First-principles data

compound  space group  system  expt.  method  enthalpy of formation [eV/atom]
Lu-Tl compound LuTl₃  I4/mmm, tetragonal  -  -  r2SCAN meta-GGA  -0.1
sodium cadmium iridium oxide Na₂CdIrO₄  C2/m, monoclinic  -  -  r2SCAN meta-GGA  -1.3
Al(SeO3)Br·6H2O  R3  -  -  r²SCAN+rVV10  -1.2
lithium ytterbium arsenide LiYbAs  P4/nmm, tetragonal  -  -  r2SCAN meta-GGA  -1.2
tetragonal Mn₂B  I4/mcm, tetragonal  -  formation enthalpy = -91.6 kJ/mol (tetragonal, 298 K)  r2SCAN meta-GGA  -0.3
C15 LaRh₂  Fd3̄m, cubic  -  -  r2SCAN meta-GGA  -0.7
TaMo2C2  R-3m  -  -  r2SCAN meta-GGA  -0.3
Li2Ca4Te5  Imm2  -  -  GGA-PBE  -1.4
SbS₂ClF₆  P1, triclinic  -  -  rev-vdW-DF2  -1.6
Rb2ZrI6  Fm-3m  -  -  GGA-PBE  -1.2
cristobalite-type BPO₄  I4̄, tetragonal  -  -  GGA-PBE  -2.3
AgHgSI  P2₁2₁2₁, orthorhombic  -  -  r²SCAN+D4  -0.3
LiBa2AlO4  I-4  -  -  r²SCAN+U  -2.9
sodium copper vanadium oxide NaCuV₂O₆  C2/c, monoclinic  -  -  r2SCAN meta-GGA  -2.2
MgBe₂Al(PO₄)₃  C2, monoclinic  -  -  HSE06 hybrid DFT  -2.7
yttrium nickel silicide YNi₃Si₂  P6/mmm, hexagonal  -  -  GGA-PBE  -0.7
CrTaOCl₅  P1, triclinic  -  -  r²SCAN+U  -1.7
sodium aluminum titanium oxide Na₂Al₂Ti₃O₉  P3̄m1, trigonal  no spin  -  r2SCAN meta-GGA  -3.0
Li₇O₂F₃  P3m1, trigonal  -  -  r2SCAN meta-GGA  -2.5
CsCdBSe₃  Aem2, orthorhombic  -  -  r2SCAN meta-GGA  -0.7
RbPF₆  Pnnm, orthorhombic  -  -  GGA-PBE  -2.8
Ni₃Sb₂S₂  I2₁3, cubic  -  -  r2SCAN meta-GGA  -0.3
SbNH₃Cl₅  P1, triclinic  -  -  optB86b-vdW  -0.7
hafnium titanium oxide HfTi₂O₆  P3̄1m, trigonal  -  -  r²SCANh  -3.5